Relaxed structures from a DFT study of Si2Cl6 adsorbed on Si-terminated tetragonal MoSi2(112) precovered with 4.8 I per nm²

They can include metastable forms and reference structures, such as a clean host or a free molecule. Learned potentials proposed many of the starting structures, and made any amorphous part.

A slab (I6Mo24Si60), relaxed in rev-vdW-DF2 with the first 48 atoms held:
90
Lattice="12.8556 0 0 -3.222 9.6417 0 0 0 25" pbc="T T F"
Si 3.178 3.18 6
Si 9.606 3.18 6
Si -0.039 6.394 6
Si 6.389 6.394 6
Si 3.172 9.608 6
Si 9.6 9.608 6
Si 5.609 2.397 6.673
Si 12.036 2.397 6.673
Si 2.392 5.611 6.673
Si 8.82 5.611 6.673
Si -0.825 8.825 6.673
Si 5.603 8.825 6.673
Mo 1.581 1.583 7.321
Mo 8.009 1.583 7.321
Mo 4.793 4.797 7.321
Mo 11.22 4.797 7.321
Mo 1.576 8.011 7.321
Mo 8.004 8.011 7.321
Si 3.982 0.769 7.968
Si 10.41 0.769 7.968
Si 0.765 3.983 7.968
Si 7.193 3.983 7.968
Si 3.977 7.197 7.968
Si 10.404 7.197 7.968
Si 3.196 3.199 8.641
Si 9.624 3.199 8.641
Si -0.02 6.413 8.641
Si 6.407 6.413 8.641
Si 3.191 9.627 8.641
Si 9.619 9.627 8.641
Mo 5.597 2.385 9.289
Mo 12.024 2.385 9.289
Mo 2.38 5.599 9.289
Mo 8.808 5.599 9.289
Mo -0.836 8.813 9.289
Mo 5.591 8.813 9.289
Si 1.57 1.571 9.937
Si 7.997 1.571 9.937
Si 4.781 4.785 9.937
Si 11.209 4.785 9.937
Si 1.564 7.999 9.937
Si 7.992 7.999 9.937
Si 4 0.787 10.609
Si 10.428 0.787 10.609
Si 0.784 4.001 10.609
Si 7.212 4.001 10.609
Si 3.995 7.215 10.609
Si 10.423 7.215 10.609
Mo 3.199 3.194 11.247
Mo -0.018 6.406 11.248
Mo 9.619 9.627 11.248
Mo 9.603 3.205 11.27
Mo 6.416 6.389 11.261
Mo 3.193 9.633 11.26
Si 5.595 2.426 11.832
Si -0.818 8.825 11.849
Si 12.047 2.399 11.861
Si 2.404 5.611 11.86
Si 8.813 5.621 11.864
Si 5.611 8.835 11.865
Si 8.029 1.568 12.742
Si 11.243 4.793 12.735
Si 1.576 1.57 12.758
Si 4.785 4.78 12.784
Si 1.566 7.995 12.755
Si 8.026 8.003 12.76
Mo 3.995 0.784 13.119
Mo 10.449 0.796 13.134
Mo 0.796 4.005 13.128
Mo -2.401 7.229 13.116
Mo 4.013 7.212 13.129
Mo 7.232 4.024 13.282
Si 3.171 3.152 13.845
Si 6.411 6.392 13.83
Si 9.62 9.577 13.849
Si 9.673 3.131 13.856
Si -0.015 6.371 13.852
Si 3.228 9.486 13.855
Si 5.782 2.107 14.253
Si 9.194 5.511 14.447
Si -0.718 8.809 14.447
Si -0.653 2.35 14.47
Si 2.491 5.58 14.454
Si 5.857 8.717 14.475
I 6.631 3.443 16.196
I 9.311 5.824 16.932
I -0.548 8.929 16.937
I -0.649 2.383 16.965
I 2.58 5.611 16.951
I 5.775 8.802 16.972

A slab (I6Mo24Si60), relaxed in rev-vdW-DF2 with the first 48 atoms held:
90
Lattice="12.8556 0 0 -3.222 9.6417 0 0 0 25" pbc="T T F"
Si 3.178 3.18 6
Si 9.606 3.18 6
Si -0.039 6.394 6
Si 6.389 6.394 6
Si 3.172 9.608 6
Si 9.6 9.608 6
Si 5.609 2.397 6.673
Si 12.036 2.397 6.673
Si 2.392 5.611 6.673
Si 8.82 5.611 6.673
Si -0.825 8.825 6.673
Si 5.603 8.825 6.673
Mo 1.581 1.583 7.321
Mo 8.009 1.583 7.321
Mo 4.793 4.797 7.321
Mo 11.22 4.797 7.321
Mo 1.576 8.011 7.321
Mo 8.004 8.011 7.321
Si 3.982 0.769 7.968
Si 10.41 0.769 7.968
Si 0.765 3.983 7.968
Si 7.193 3.983 7.968
Si 3.977 7.197 7.968
Si 10.404 7.197 7.968
Si 3.196 3.199 8.641
Si 9.624 3.199 8.641
Si -0.02 6.413 8.641
Si 6.407 6.413 8.641
Si 3.191 9.627 8.641
Si 9.619 9.627 8.641
Mo 5.597 2.385 9.289
Mo 12.024 2.385 9.289
Mo 2.38 5.599 9.289
Mo 8.808 5.599 9.289
Mo -0.836 8.813 9.289
Mo 5.591 8.813 9.289
Si 1.57 1.571 9.937
Si 7.997 1.571 9.937
Si 4.781 4.785 9.937
Si 11.209 4.785 9.937
Si 1.564 7.999 9.937
Si 7.992 7.999 9.937
Si 4 0.787 10.609
Si 10.428 0.787 10.609
Si 0.784 4.001 10.609
Si 7.212 4.001 10.609
Si 3.995 7.215 10.609
Si 10.423 7.215 10.609
Mo 3.196 3.198 11.249
Mo 9.624 3.199 11.249
Mo -0.021 6.412 11.249
Mo 6.407 6.412 11.249
Mo 3.191 9.626 11.249
Mo 9.618 9.626 11.249
Si 5.615 2.403 11.862
Si 12.043 2.403 11.862
Si 2.398 5.618 11.862
Si 8.826 5.617 11.862
Si -0.818 8.831 11.862
Si 5.61 8.831 11.862
Si 1.577 1.577 12.775
Si 8.005 1.579 12.773
Si 4.788 4.792 12.773
Si 11.216 4.792 12.773
Si 1.572 8.006 12.773
Si 7.999 8.005 12.775
Mo 4.012 0.797 13.131
Mo 10.439 0.797 13.131
Mo 0.795 4.011 13.131
Mo 7.223 4.011 13.131
Mo 4.006 7.225 13.131
Mo 10.434 7.225 13.131
Si 3.172 3.171 13.845
Si 9.6 3.172 13.845
Si -0.044 6.386 13.845
Si 6.382 6.385 13.846
Si 3.167 9.6 13.845
Si 9.594 9.599 13.845
Si -0.771 2.44 14.462
Si 5.657 2.44 14.462
Si 2.443 5.651 14.462
Si 8.867 5.654 14.462
Si -0.776 8.867 14.462
Si 5.652 8.867 14.462
I -0.722 2.491 16.951
I 5.706 2.491 16.951
I 2.49 5.704 16.951
I 8.917 5.705 16.95
I -0.726 8.918 16.951
I 5.701 8.919 16.951

A slab (Cl6I6Mo24Si62), relaxed in rev-vdW-DF2 with the first 48 atoms held:
98
Lattice="12.8556 0 0 -3.222 9.6417 0 0 0 30" pbc="T T F"
Si 3.178 3.18 6
Si 9.606 3.18 6
Si -0.039 6.394 6
Si 6.389 6.394 6
Si 3.172 9.608 6
Si 9.6 9.608 6
Si 5.609 2.397 6.673
Si 12.036 2.397 6.673
Si 2.392 5.611 6.673
Si 8.82 5.611 6.673
Si -0.825 8.825 6.673
Si 5.603 8.825 6.673
Mo 1.581 1.583 7.321
Mo 8.009 1.583 7.321
Mo 4.793 4.797 7.321
Mo 11.22 4.797 7.321
Mo 1.576 8.011 7.321
Mo 8.004 8.011 7.321
Si 3.982 0.769 7.968
Si 10.41 0.769 7.968
Si 0.765 3.983 7.968
Si 7.193 3.983 7.968
Si 3.977 7.197 7.968
Si 10.404 7.197 7.968
Si 3.196 3.199 8.641
Si 9.624 3.199 8.641
Si -0.02 6.413 8.641
Si 6.407 6.413 8.641
Si 3.191 9.627 8.641
Si 9.619 9.627 8.641
Mo 5.597 2.385 9.289
Mo 12.024 2.385 9.289
Mo 2.38 5.599 9.289
Mo 8.808 5.599 9.289
Mo -0.836 8.813 9.289
Mo 5.591 8.813 9.289
Si 1.57 1.571 9.937
Si 7.997 1.571 9.937
Si 4.781 4.785 9.937
Si 11.209 4.785 9.937
Si 1.564 7.999 9.937
Si 7.992 7.999 9.937
Si 4 0.787 10.609
Si 10.428 0.787 10.609
Si 0.784 4.001 10.609
Si 7.212 4.001 10.609
Si 3.995 7.215 10.609
Si 10.423 7.215 10.609
Mo 3.196 3.199 11.248
Mo 9.624 3.199 11.248
Mo -0.021 6.413 11.248
Mo 6.407 6.412 11.248
Mo 3.19 9.627 11.248
Mo 9.618 9.627 11.249
Si 5.615 2.404 11.863
Si 12.043 2.404 11.861
Si 2.399 5.618 11.862
Si 8.827 5.617 11.864
Si -0.818 8.832 11.863
Si 5.61 8.831 11.862
Si 1.576 1.58 12.773
Si 8.005 1.579 12.77
Si 4.788 4.793 12.771
Si 11.216 4.793 12.773
Si 1.571 8.007 12.771
Si 7.999 8.007 12.771
Mo 4.011 0.798 13.132
Mo 10.439 0.798 13.132
Mo 0.795 4.013 13.13
Mo 7.223 4.012 13.132
Mo 4.006 7.226 13.13
Mo 10.434 7.226 13.132
Si 3.171 3.175 13.845
Si 9.597 3.174 13.845
Si -0.046 6.389 13.845
Si 6.381 6.387 13.844
Si 3.165 9.601 13.844
Si 9.592 9.602 13.846
Si 5.655 2.444 14.464
Si -0.779 2.45 14.457
Si 2.435 5.661 14.464
Si 8.861 5.663 14.466
Si -0.785 8.877 14.464
Si 5.646 8.873 14.46
I -0.708 2.54 16.939
I 5.676 8.888 16.945
I 5.699 2.486 16.956
I 2.484 5.711 16.954
I 8.904 5.709 16.957
I -0.741 8.928 16.956
Cl 8.886 2.358 19.441
Cl 8.912 9.031 19.436
Cl -1.038 3.2 20.814
Cl 5.985 8.183 20.816
Si 10.168 1.993 20.994
Si 7.633 9.392 20.992
Cl 9.22 2.392 22.765
Cl 8.589 8.993 22.759

A slab (Cl6I6Mo24Si62), relaxed in rev-vdW-DF2 with the first 48 atoms held:
98
Lattice="12.8556 0 0 -3.222 9.6417 0 0 0 30" pbc="T T F"
Si 3.178 3.18 6
Si 9.606 3.18 6
Si -0.039 6.394 6
Si 6.389 6.394 6
Si 3.172 9.608 6
Si 9.6 9.608 6
Si 5.609 2.397 6.673
Si 12.036 2.397 6.673
Si 2.392 5.611 6.673
Si 8.82 5.611 6.673
Si -0.825 8.825 6.673
Si 5.603 8.825 6.673
Mo 1.581 1.583 7.321
Mo 8.009 1.583 7.321
Mo 4.793 4.797 7.321
Mo 11.22 4.797 7.321
Mo 1.576 8.011 7.321
Mo 8.004 8.011 7.321
Si 3.982 0.769 7.968
Si 10.41 0.769 7.968
Si 0.765 3.983 7.968
Si 7.193 3.983 7.968
Si 3.977 7.197 7.968
Si 10.404 7.197 7.968
Si 3.196 3.199 8.641
Si 9.624 3.199 8.641
Si -0.02 6.413 8.641
Si 6.407 6.413 8.641
Si 3.191 9.627 8.641
Si 9.619 9.627 8.641
Mo 5.597 2.385 9.289
Mo 12.024 2.385 9.289
Mo 2.38 5.599 9.289
Mo 8.808 5.599 9.289
Mo -0.836 8.813 9.289
Mo 5.591 8.813 9.289
Si 1.57 1.571 9.937
Si 7.997 1.571 9.937
Si 4.781 4.785 9.937
Si 11.209 4.785 9.937
Si 1.564 7.999 9.937
Si 7.992 7.999 9.937
Si 4 0.787 10.609
Si 10.428 0.787 10.609
Si 0.784 4.001 10.609
Si 7.212 4.001 10.609
Si 3.995 7.215 10.609
Si 10.423 7.215 10.609
Mo 3.203 3.173 11.25
Mo 6.407 6.414 11.245
Mo 9.621 9.622 11.249
Mo 9.627 3.193 11.25
Mo -0.018 6.418 11.267
Mo 3.169 9.632 11.266
Si -0.841 8.853 11.836
Si 5.601 2.406 11.864
Si 12.049 2.4 11.862
Si 2.399 5.621 11.866
Si 8.827 5.609 11.853
Si 5.614 8.829 11.86
Si 8.032 1.578 12.736
Si 1.599 7.995 12.738
Si 1.57 1.562 12.775
Si 4.812 4.786 12.752
Si 11.214 4.784 12.758
Si 7.996 7.999 12.756
Mo 10.44 0.793 13.128
Mo 0.81 3.994 13.135
Mo 7.24 4.016 13.113
Mo 4.019 7.226 13.13
Mo 10.414 7.211 13.129
Mo 4.022 0.813 13.274
Si 3.203 3.162 13.808
Si 6.401 6.362 13.842
Si 9.624 3.165 13.855
Si 0.026 6.264 13.872
Si 3.237 9.551 13.852
Si 9.589 9.578 13.851
Si -0.636 8.521 14.253
Si 6.013 2.276 14.454
Si -0.725 2.369 14.454
Si 2.739 5.456 14.477
Si 8.88 5.622 14.456
Si 5.776 8.775 14.47
I 3.38 0.295 16.159
I 8.772 5.699 16.947
I -0.657 2.449 16.955
I 6.204 2.432 16.95
I 3.049 5.331 16.955
I 5.808 8.82 16.964
Cl -0.507 6.407 17.539
Cl -2.613 9.256 19.262
Cl 1.525 8.303 19.431
Si 0.035 6.894 19.452
Cl 0.681 5.217 20.431
Si -1.864 7.79 20.483
Cl 9.587 6.318 20.736
Cl -1.377 8.585 22.306

A slab (Cl6I6Mo24Si62), relaxed in rev-vdW-DF2 with the first 48 atoms held:
98
Lattice="12.8556 0 0 -3.222 9.6417 0 0 0 30" pbc="T T F"
Si 3.178 3.18 6
Si 9.606 3.18 6
Si -0.039 6.394 6
Si 6.389 6.394 6
Si 3.172 9.608 6
Si 9.6 9.608 6
Si 5.609 2.397 6.673
Si 12.036 2.397 6.673
Si 2.392 5.611 6.673
Si 8.82 5.611 6.673
Si -0.825 8.825 6.673
Si 5.603 8.825 6.673
Mo 1.581 1.583 7.321
Mo 8.009 1.583 7.321
Mo 4.793 4.797 7.321
Mo 11.22 4.797 7.321
Mo 1.576 8.011 7.321
Mo 8.004 8.011 7.321
Si 3.982 0.769 7.968
Si 10.41 0.769 7.968
Si 0.765 3.983 7.968
Si 7.193 3.983 7.968
Si 3.977 7.197 7.968
Si 10.404 7.197 7.968
Si 3.196 3.199 8.641
Si 9.624 3.199 8.641
Si -0.02 6.413 8.641
Si 6.407 6.413 8.641
Si 3.191 9.627 8.641
Si 9.619 9.627 8.641
Mo 5.597 2.385 9.289
Mo 12.024 2.385 9.289
Mo 2.38 5.599 9.289
Mo 8.808 5.599 9.289
Mo -0.836 8.813 9.289
Mo 5.591 8.813 9.289
Si 1.57 1.571 9.937
Si 7.997 1.571 9.937
Si 4.781 4.785 9.937
Si 11.209 4.785 9.937
Si 1.564 7.999 9.937
Si 7.992 7.999 9.937
Si 4 0.787 10.609
Si 10.428 0.787 10.609
Si 0.784 4.001 10.609
Si 7.212 4.001 10.609
Si 3.995 7.215 10.609
Si 10.423 7.215 10.609
Mo 3.196 3.199 11.249
Mo 9.624 3.199 11.249
Mo -0.021 6.413 11.249
Mo 6.407 6.412 11.248
Mo 3.19 9.626 11.248
Mo 9.619 9.626 11.249
Si 5.616 2.403 11.864
Si 12.044 2.405 11.862
Si 2.398 5.617 11.861
Si 8.826 5.618 11.864
Si -0.819 8.832 11.864
Si 5.61 8.832 11.856
Si 1.577 1.58 12.772
Si 8.004 1.578 12.775
Si 4.788 4.793 12.77
Si 11.216 4.793 12.771
Si 1.571 8.006 12.771
Si 7.998 8.007 12.775
Mo 4.012 0.798 13.133
Mo 10.44 0.799 13.127
Mo 0.796 4.012 13.132
Mo 7.222 4.012 13.133
Mo 4.006 7.226 13.13
Mo 10.434 7.226 13.133
Si 3.172 3.173 13.846
Si 9.599 3.175 13.845
Si -0.045 6.387 13.845
Si 6.382 6.386 13.844
Si 3.163 9.602 13.845
Si 9.594 9.602 13.846
Si 5.644 8.872 14.438
Si -0.775 2.446 14.465
Si 5.652 2.448 14.469
Si 2.44 5.656 14.46
Si 8.863 5.661 14.469
Si -0.775 8.868 14.467
I 2.519 5.723 16.945
I 5.784 9.017 16.91
I -0.725 2.507 16.956
I 5.723 2.467 16.961
I 8.873 5.724 16.959
I -0.729 8.913 16.959
Cl 5.477 5.962 19.623
Cl 2.758 8.654 19.648
Cl 8.316 1.335 20.197
Cl 7.778 8.32 20.174
Si 6.009 7.522 20.839
Si 4.323 9.193 20.854
Cl 6.279 6.817 22.742
Cl 3.635 9.439 22.767

A slab (Cl6I6Mo24Si62), relaxed in rev-vdW-DF2 with the first 48 atoms held:
98
Lattice="12.8556 0 0 -3.222 9.6417 0 0 0 30" pbc="T T F"
Si 3.178 3.18 6
Si 9.606 3.18 6
Si -0.039 6.394 6
Si 6.389 6.394 6
Si 3.172 9.608 6
Si 9.6 9.608 6
Si 5.609 2.397 6.673
Si 12.036 2.397 6.673
Si 2.392 5.611 6.673
Si 8.82 5.611 6.673
Si -0.825 8.825 6.673
Si 5.603 8.825 6.673
Mo 1.581 1.583 7.321
Mo 8.009 1.583 7.321
Mo 4.793 4.797 7.321
Mo 11.22 4.797 7.321
Mo 1.576 8.011 7.321
Mo 8.004 8.011 7.321
Si 3.982 0.769 7.968
Si 10.41 0.769 7.968
Si 0.765 3.983 7.968
Si 7.193 3.983 7.968
Si 3.977 7.197 7.968
Si 10.404 7.197 7.968
Si 3.196 3.199 8.641
Si 9.624 3.199 8.641
Si -0.02 6.413 8.641
Si 6.407 6.413 8.641
Si 3.191 9.627 8.641
Si 9.619 9.627 8.641
Mo 5.597 2.385 9.289
Mo 12.024 2.385 9.289
Mo 2.38 5.599 9.289
Mo 8.808 5.599 9.289
Mo -0.836 8.813 9.289
Mo 5.591 8.813 9.289
Si 1.57 1.571 9.937
Si 7.997 1.571 9.937
Si 4.781 4.785 9.937
Si 11.209 4.785 9.937
Si 1.564 7.999 9.937
Si 7.992 7.999 9.937
Si 4 0.787 10.609
Si 10.428 0.787 10.609
Si 0.784 4.001 10.609
Si 7.212 4.001 10.609
Si 3.995 7.215 10.609
Si 10.423 7.215 10.609
Mo 3.197 3.199 11.248
Mo 6.41 6.408 11.247
Mo 3.193 9.62 11.249
Mo 9.626 3.204 11.259
Mo -0.042 6.419 11.27
Mo 9.627 9.603 11.262
Si 5.614 2.397 11.85
Si 8.807 5.639 11.832
Si 12.044 2.409 11.862
Si 2.402 5.614 11.86
Si -0.831 8.835 11.864
Si 5.615 8.825 11.86
Si 11.24 4.782 12.744
Si 1.598 8.007 12.737
Si 1.603 1.577 12.762
Si 7.999 1.567 12.753
Si 4.787 4.784 12.757
Si 7.996 7.993 12.786
Mo 4.032 0.802 13.117
Mo 10.446 0.785 13.129
Mo 0.805 4.012 13.131
Mo 7.206 3.998 13.119
Mo 4.008 7.22 13.127
Mo -2.414 7.237 13.283
Si 3.198 3.15 13.85
Si 6.381 6.365 13.845
Si 9.621 9.605 13.832
Si 9.66 3.061 13.855
Si 0.028 6.347 13.857
Si 3.196 9.584 13.853
Si 8.988 5.324 14.255
Si 5.723 2.374 14.447
Si -0.565 2.291 14.463
Si 2.561 5.562 14.47
Si -0.457 8.729 14.451
Si 5.709 8.789 14.451
I 9.841 6.645 16.206
I 5.889 2.488 16.942
I 5.797 8.797 16.946
I -0.348 9.04 16.939
I -0.603 2.438 16.951
I 2.573 5.601 16.966
Cl 9.059 2.339 19.42
Cl 9.108 9.014 19.471
Cl -0.872 3.196 20.805
Cl 6.164 8.173 20.823
Si 10.335 1.989 20.981
Si 7.804 9.388 21.007
Cl 9.374 2.395 22.743
Cl 8.742 9.012 22.788

A slab (Cl6I6Mo24Si62), relaxed in rev-vdW-DF2 with the first 48 atoms held:
98
Lattice="12.8556 0 0 -3.222 9.6417 0 0 0 30" pbc="T T F"
Si 3.178 3.18 6
Si 9.606 3.18 6
Si -0.039 6.394 6
Si 6.389 6.394 6
Si 3.172 9.608 6
Si 9.6 9.608 6
Si 5.609 2.397 6.673
Si 12.036 2.397 6.673
Si 2.392 5.611 6.673
Si 8.82 5.611 6.673
Si -0.825 8.825 6.673
Si 5.603 8.825 6.673
Mo 1.581 1.583 7.321
Mo 8.009 1.583 7.321
Mo 4.793 4.797 7.321
Mo 11.22 4.797 7.321
Mo 1.576 8.011 7.321
Mo 8.004 8.011 7.321
Si 3.982 0.769 7.968
Si 10.41 0.769 7.968
Si 0.765 3.983 7.968
Si 7.193 3.983 7.968
Si 3.977 7.197 7.968
Si 10.404 7.197 7.968
Si 3.196 3.199 8.641
Si 9.624 3.199 8.641
Si -0.02 6.413 8.641
Si 6.407 6.413 8.641
Si 3.191 9.627 8.641
Si 9.619 9.627 8.641
Mo 5.597 2.385 9.289
Mo 12.024 2.385 9.289
Mo 2.38 5.599 9.289
Mo 8.808 5.599 9.289
Mo -0.836 8.813 9.289
Mo 5.591 8.813 9.289
Si 1.57 1.571 9.937
Si 7.997 1.571 9.937
Si 4.781 4.785 9.937
Si 11.209 4.785 9.937
Si 1.564 7.999 9.937
Si 7.992 7.999 9.937
Si 4 0.787 10.609
Si 10.428 0.787 10.609
Si 0.784 4.001 10.609
Si 7.212 4.001 10.609
Si 3.995 7.215 10.609
Si 10.423 7.215 10.609
Mo 3.196 3.199 11.249
Mo 9.624 3.199 11.249
Mo -0.021 6.412 11.248
Mo 6.407 6.413 11.249
Mo 3.191 9.626 11.249
Mo 9.618 9.626 11.248
Si 5.616 2.405 11.862
Si 12.044 2.403 11.864
Si 2.398 5.618 11.864
Si 8.826 5.617 11.861
Si -0.818 8.832 11.856
Si 5.609 8.832 11.864
Si 1.577 1.579 12.775
Si 8.005 1.579 12.772
Si 4.788 4.794 12.771
Si 11.216 4.793 12.769
Si 1.57 8.007 12.775
Si 7.999 8.006 12.771
Mo 4.012 0.799 13.127
Mo 10.44 0.798 13.133
Mo 0.795 4.012 13.133
Mo 7.223 4.012 13.132
Mo 4.006 7.226 13.133
Mo 10.434 7.226 13.13
Si 3.171 3.175 13.845
Si 9.599 3.173 13.845
Si -0.046 6.386 13.844
Si 6.382 6.387 13.845
Si 3.166 9.602 13.845
Si 9.591 9.602 13.845
Si -0.783 8.872 14.44
Si -0.776 2.449 14.469
Si 5.651 2.447 14.465
Si 2.434 5.662 14.469
Si 8.867 5.656 14.459
Si 5.652 8.868 14.467
I 8.941 5.717 16.944
I -0.646 9.012 16.913
I -0.705 2.466 16.961
I 5.701 2.507 16.956
I 2.443 5.725 16.959
I 5.698 8.913 16.959
Cl -0.981 5.923 19.612
Cl 9.158 8.618 19.627
Cl 1.854 1.293 20.219
Cl 1.315 8.277 20.193
Si -0.459 7.476 20.841
Si -2.145 9.146 20.854
Cl -0.203 6.76 22.742
Cl -2.852 9.374 22.762
